Calculated properties

formula & case & theory & remark & lower bound on log10 of the ratio of uptake rates, Co(0001) to SiO$_2$, at 250 °C & lower bound on log10 of the ratio of uptake rates, Co(0001) to SiO$_2$, at 400 °C & lower bound on log10 of the ratio of uptake rates, Co(0001) to SiO$_2$, at 550 °C & upper limit of the log10 uptake-rate ratio Co(0001)/SiO$_2$ at 250 °C & upper limit of the log10 uptake-rate ratio Co(0001)/SiO$_2$ at 400 °C & upper limit of the log10 uptake-rate ratio Co(0001)/SiO$_2$ at 550 °C \\
\hline
clean Co(0001) vs. amorphous SiO$_2$ with 4.1 OH/nm² & initial uptake of MoO2Br2 with no inhibitor, precursor pressure of 10 Pa & transition-state theory on optB88-vdW//r2SCAN+rVV10 (no better than guessing on published processes) & r2SCAN+rVV10 missed its lab check on sticking probabilities; first steps on ideal surfaces, not a film's selectivity; one patch of a glass that a learned potential made; the limits are for a further step that takes 1 s or no time; the slab has a lower form; this approach missed its lab check on selectivity; uptake on Co(0001) may be too high & 2.3 & 2.9 & 2.6 & 5.2 & 5.1 & 4.4 \\